Calculated properties

- Co$_{7}$GaNi$_{8}$ (Pmm2): r²SCAN compression modulus 212 GPa
- LiGaSiAs2Te (Cc): r2SCAN+rVV10 crystal density 4.40 g cm⁻³, decomposition energy (negative if stable) 71 meV per atom, cohesive energy 3.44 eV atom⁻¹
- S$_{4}$Sc$_{2}$Zn thiospinel, temperature: 300: Boltzmann equation in the hybrid HSE06 average lattice thermal conductivity at 300 K (HSE06) 9 W/(m K), phonon thermal conductivity κ$_{ph}$ in the direction where it is lowest, from the Boltzmann equation with HSE06 at 300 K 9.04 W/(m K), κ$_{L}$ anisotropy (max/min) at 300 K from the HSE06 phonon BTE 1.00, average phonon linewidth as a percentage of frequency at 300 K from a BTE calculation at the HSE06 level 1.52 %, HSE06 BTE fraction of phonon thermal conductivity arising from intermode tunneling at 300 K 3.73 %
- CaN$_{3}$Zr$_{2}$ (P$\bar{3}$m1): r²SCAN difference in reflectivity between polarization directions at a wavelength of 633 nm 32 points, avg. imaginary dielectric constant from band-to-band transitions (800–2500 nm) 10.8, volume-normalized absorption cross-section of a small spherical particle in water, averaged over λ = 700–1350 nm 22.5 μm² per μm³, volume-normalized absorption cross-section of a small spherical particle in water, averaged over λ = 400–700 nm 13.6 μm² per μm³
- GaO$_{6}$Rh$_{3}$ (Pc), temperature: 900, bands: hse06, carriers: electrons, doping: 19: perturbation theory (r2SCAN) high-frequency dielectric constant used as input to AMSET 10.5
- FeMoN2 (P63/mmc): r²SCAN volume 9.7 Å3/atom
- HfO2 (Pmn21): HSE06 calculated min. direct gap 5.82 eV, crystal density 10.46 g cm⁻³, decomposition energy (negative if stable) 45 meV per atom; vs observed: HfO2 (phase not stated): smallest direct gap 5.9 eV; HfO2 (tetragonal, P42/nmc): density 10.01 g/cm³ (theoretical density)
- Be5PtTe6 (P42/mmc): r²SCAN volume 23.2 Å3/atom
- Bi$_{8}$SeSn (Imm2): r2SCAN+rVV10 crystal density 9.10 g cm⁻³, decomposition energy (negative if stable) 47 meV per atom, cohesive energy 2.70 eV atom⁻¹, total density of states (TDOS) at E$_{F}$ 0.08 per eV per atom
- Ag$_{5}$Al$_{2}$Ni (P4/mmm), (110) surface plane, spin-paired calculation: r²SCAN WF 4.36 eV
- Li2In4AlAs3Se4 (I-4m2), (001) surface: r2SCAN+rVV10 surface formation energy 0.50 J m⁻²
- InGa3As4 (I-42m): r²SCAN magnetization M 0.00 μB per atom